Simulation summary

Crystal & Case & Theory & Remark & Result \\
\hline
Rh(C2H4)2Cp adsorbed on Rh(211) precovered with 1.7 (Cp) per nm² & in-plane cell area 1.78 nm² & optB88-vdW//rev-vdW-DF2 & the same calculation in rev-vdW-DF2 missed its lab check on clean surfaces; the search may have missed a lower arrangement of the layer & formation energy (against Rh(C2H4)2Cp(g)) -2.55 eV; change in adsorption energy relative to the clean surface (positive = weaker binding) 0.36 eV \\
transition state of the gas-phase protolysis Pt(CH3)3Cp + N2H4 → Pt(NH2NH)(CH3)3 + CpH & singlet reaction channel & ωB97X-D3(BJ) & - & imaginary frequency magnitude 1213 cm^-1; overall charge on the first reactant's atoms by Hirshfeld (stockholder) partitioning -0.09 e \\
a-InZnO (In:Zn = 1:3) & O atom (neighbours In at 2.16 Å (which has 5 O), In at 2.21 Å (5 O), In at 2.32 Å (5 O), Zn at 2.48 Å (5 O); 1.65 Å from the defect) at an O vacancy (charge +2; the missing O was bonded to 3 In and 1 Zn; nearest metals In at 2.0 Å, Zn at 2.3 Å, In at 2.4 Å, In at 2.7 Å and In at 3.5 Å) & LAK ΔSCF on r2SCAN geometries & not checked against measurements; a learned potential made the glass; includes a lasting rearrangement of the glass; without the cell's charged background, about 0.2 eV higher per unit of positive charge & EB(O 1s) − ⟨EB(O 1s, defect-free film)⟩ -0.15 eV \\
hydrogen-terminated Ge(001)-2×1 surface & reaction CH3(g) + H* → CH4(g) (abstraction by a radical) at a surface Ge atom, A = 2.56 nm² per surface cell & transition-state theory on HSE06-D3(BJ)//r2SCAN+rVV10 with a CCSD(T) cluster correction & r2SCAN+rVV10 missed its lab check on barriers & log₁₀ of the rate of crossing the barrier from the gas, per free site, in s⁻¹, at p = 1 Torr and T = 300 °C 3.8; log₁₀ of the rate of crossing the barrier from the gas, per free site, in s⁻¹, at p = 1 Torr and T = 400 °C 3.9; log₁₀ of the rate of crossing the barrier from the gas, per free site, in s⁻¹, at p = 1 Torr and T = 500 °C 4.0 \\